HfNbC2 in P4/mmm, no. 123, 1 + 1 superlattice by WC -> computed band gap 0.00 eV
rock-salt ZrN in Fm-3m by LAK -> density of states within about 0.4 eV of the Fermi level 0.313 states/eV per atom